Calculated properties

Crystal; Space group; experiment; Method; Result
Tl3Tb2YTe6; C2/m; -; r2SCAN+rVV10 shifted to the HSE06 gap; "long-wavelength index of refraction 3.00; electronic part of the relative permittivity (ε_el) 9.02; index of refraction n for 589 nm light 3.51; static electronic birefringence 0.070; double refraction for 589 nm light 0.073; direct absorption edge (α = 1 μm⁻¹) 2.33 eV"
Tl3IF2; P21/m; -; r2SCAN shifted to the HSE06 gap + SOC; "long-wavelength index of refraction 2.31; electronic part of the relative permittivity (ε_el) 5.32; index of refraction n for 589 nm light 2.48; static electronic birefringence 0.063; double refraction for 589 nm light 0.090; Abbe number V_d 9.1"
Ra(HF2)2; Fddd, #70; -; r2SCAN shifted to the HSE06 gap; "long-wavelength index of refraction 1.40; electronic part of the relative permittivity (ε_el) 1.96; index of refraction n for 589 nm light 1.41; static electronic birefringence 0.032; double refraction for 589 nm light 0.032; Abbe number V_d 110"
ZrS3; Cmcm, #63; -; r2SCAN+rVV10 shifted to the HSE06 gap; "long-wavelength index of refraction 2.69; electronic part of the relative permittivity (ε_el) 7.26; index of refraction n for 589 nm light 2.94; static electronic birefringence 0.217; double refraction for 589 nm light 0.366; direct absorption edge (α = 1 μm⁻¹) 2.40 eV"
Sr2GeS4; Pnma; -; r2SCAN+rVV10 shifted to the HSE06 gap; "long-wavelength index of refraction 2.04; electronic part of the relative permittivity (ε_el) 4.16; index of refraction n for 589 nm light 2.11; static electronic birefringence 0.033; double refraction for 589 nm light 0.039; Abbe number V_d 21"
Cs2KAl3F12; R-3m, #166; -; r2SCAN shifted to the HSE06 gap; "long-wavelength index of refraction 1.42; electronic part of the relative permittivity (ε_el) 2.03; index of refraction n for 589 nm light 1.43; static electronic birefringence 0.001; double refraction for 589 nm light 0.001; Abbe number V_d 110"
Na2BeGe2O6; Fdd2, #43; -; r2SCAN shifted to the HSE06 gap; "long-wavelength index of refraction 1.62; electronic part of the relative permittivity (ε_el) 2.64; index of refraction n for 589 nm light 1.64; static electronic birefringence 0.007; double refraction for 589 nm light 0.006; Abbe number V_d 52"
SrCrHO2; P4/mmm, #123; -; r2SCAN shifted to the HSE06 gap; "long-wavelength index of refraction 2.21; electronic part of the relative permittivity (ε_el) 4.88; index of refraction n for 589 nm light 2.32; static electronic birefringence 0.215; double refraction for 589 nm light 0.337; direct absorption edge (α = 1 μm⁻¹) 3.33 eV"
Cs3CoCl5; I4/mcm, #140; -; r2SCAN+U+rVV10 shifted to the HSE06 gap; "long-wavelength index of refraction 1.65; electronic part of the relative permittivity (ε_el) 2.72; index of refraction n for 589 nm light 1.67; static electronic birefringence 0.001; double refraction for 589 nm light 0.001; Abbe number V_d 46"
C18H46Cl2N2O2Si2; P-1, #2; -; r2SCAN+rVV10 shifted to the HSE06 gap; "long-wavelength index of refraction 1.59; electronic part of the relative permittivity (ε_el) 2.51; index of refraction n for 589 nm light 1.60; static electronic birefringence 0.016; double refraction for 589 nm light 0.018; Abbe number V_d 60"
Fr2Ni3Se4; Fmmm, #69; -; r2SCAN+rVV10 shifted to the HSE06 gap; "long-wavelength index of refraction 2.52; electronic part of the relative permittivity (ε_el) 6.35; index of refraction n for 589 nm light 2.84; static electronic birefringence 0.178; double refraction for 589 nm light 0.195; direct absorption edge (α = 1 μm⁻¹) 2.45 eV"
Mg2MnSc3S8; C2/m; -; r2SCAN shifted to the HSE06 gap; "long-wavelength index of refraction 2.74; electronic part of the relative permittivity (ε_el) 7.52; index of refraction n for 589 nm light 2.28; static electronic birefringence 0.272; double refraction for 589 nm light 0.380; direct absorption edge (α = 1 μm⁻¹) 1.05 eV"
glaucochroite (CaMnSiO4); -; refractive index 1.736 (glaucochroite, at 589 nm, greatest principal value), size of the birefringence 0.055 (glaucochroite, olivine type, single crystal, at 589 nm, slag crystals, slightly off-stoichiometric with minor Mg, polarizing microscope); r2SCAN+U shifted to the HSE06 gap; "long-wavelength index of refraction 1.71; electronic part of the relative permittivity (ε_el) 2.92; index of refraction n for 589 nm light 1.73; static electronic birefringence 0.016; double refraction for 589 nm light 0.017; Abbe number V_d 53"
Na2TlHoI6; R3, #146; -; r2SCAN+rVV10 shifted to the HSE06 gap; "long-wavelength index of refraction 2.03; electronic part of the relative permittivity (ε_el) 4.10; index of refraction n for 589 nm light 2.11; static electronic birefringence 0.000; double refraction for 589 nm light 0.002; Abbe number V_d 16"
Sr2WO5; Pnma, #62; -; r2SCAN shifted to the HSE06 gap; "long-wavelength index of refraction 2.04; electronic part of the relative permittivity (ε_el) 4.18; index of refraction n for 589 nm light 2.10; static electronic birefringence 0.034; double refraction for 589 nm light 0.039; Abbe number V_d 28"
Ba2Ag2TeSF2; P4mm, #99; -; r2SCAN shifted to the HSE06 gap; "long-wavelength index of refraction 2.32; electronic part of the relative permittivity (ε_el) 5.39; index of refraction n for 589 nm light 2.50; static electronic birefringence 0.034; double refraction for 589 nm light 0.087; direct absorption edge (α = 1 μm⁻¹) 2.30 eV"